[r2SCAN with HSE06 band edges] Mo3S4 in contact with β-Ga2O3(001) (remark: this method failed its lab check): barrier height Φ_Bn = 0.30 eV, barrier height Φ_Bp = 3.89 eV